lanthanum copper oxide (La2Cu2O5) (space group Pbam) / DFT (LDA) / density of states N(E) averaged over approximately EF ± 0.4 eV 0.252 states/eV per atom
intermetallic Ti2PdIn (space group P4/mmm) / DFT-HSE06 / density of states N(E) averaged over approximately EF ± 0.4 eV 0.869 states/eV per atom
niobium cobalt germanide (NbCoGe) (space group Pnma) / PET-OMat-S (machine-learned potential) / mean atomic volume 14.3 Å³/atom
calcium iron iridium phosphide (CaFeIrP2) (space group I-4m2), S substituting for P, 1 of 10 replaced / DFT-PBEsol (remark: doubtful: it relaxed to a cell whose proportions differ from the given one's by over 8%) / density of states N(E) averaged over approximately EF ± 0.4 eV 0.505 states/eV per atom